Au₂BaSi (P6₃/mmc) was studied in PET-OMAD-S (machine-learned potential) (remark: without LO-TO splitting), where its top zone-centre optical mode equals 219 cm-1.
Al₂CuCoRh₂Ti₂ (P4̄m2) was studied in DFT-PBEsol (remark: without LO-TO splitting), where its top zone-centre optical mode equals 357 cm-1.
Within DFT-PBEsol, gallium orthovanadate (GaVO₄) (I4₁/a) (remark: without LO-TO splitting) is found to have a top zone-centre optical mode of 842 cm-1.
Within PET-OMat-S (machine-learned potential), PbPd₇ (Fm3̄m) (remark: without LO-TO splitting) is found to have a top zone-centre optical mode of 193 cm-1.
Sr2CaBi2 (Cmc21) was studied in DFT-r2SCAN (remark: doubtful: it relaxed to a cell whose proportions differ from the given one's by over 8%; without LO-TO splitting), where its top zone-centre optical mode equals 208 cm-1.
Within DFT-PBEsol, TiHgK₂Se₄ (I4̄2m) (remark: without LO-TO splitting) is found to have a top zone-centre optical mode of 312 cm-1.
Within SevenNet-0+D3(BJ) (machine-learned potential), C₄I₂F₆Te (C2/c) (remark: without LO-TO splitting) is found to have a top zone-centre optical mode of 1676 cm-1.
ZnPt₄Co (P4/mmm) was studied in PET-OMat-S (machine-learned potential) (remark: without LO-TO splitting), where its top zone-centre optical mode equals 232 cm-1.
Within MACE-MPA-0 (machine-learned potential), Al₃CoNb₂ (Cmmm) (remark: without LO-TO splitting) is found to have a top zone-centre optical mode of 347 cm-1.
Ga₄MgCa (P6/mmm) was studied in PET-OMAD-S (machine-learned potential) (remark: without LO-TO splitting), where its top zone-centre optical mode equals 233 cm-1.
Within DFT-PBEsol, GaTi₅ (Cmmm) (remark: without LO-TO splitting) is found to have a top zone-centre optical mode of 259 cm-1.
Within DFT-PBEsol, Ga₂Ni₃IrCo₂ (P4̄m2) (remark: without LO-TO splitting) is found to have a top zone-centre optical mode of 271 cm-1.